Calculated properties

Al2Ga2PAs3 in R3m was studied in GGA-PBEsol, where its hole mass (harmonic mean over directions) equals 0.162 m_e.
Ba2Nb2O7 in Cmc21 was studied in GGA-PBEsol, where its energy of formation equals -3.0 eV/atom.
Within GGA-PBEsol, orthorhombic Hf2Ti3N5 in Immm (+3% (010) biaxial strain) is found to have a calculated band gap of 0.0 eV.
Within EAM (force field), monoclinic Co2PtNi in C2/m (remark: without LO-TO splitting) is found to have a top optical phonon of 289 cm-1.